Formula & Space group & Theory & Net moment [μB per atom] \\
\hline
La$_4$Cu$_2$Te$_3$ & Cmc2$_1$ & DFT-r2SCAN & 0.00 \\
Ba$_2$Mg$_2$RuO$_2$ & I4/mmm & r²SCAN+rVV10 & 0.00 \\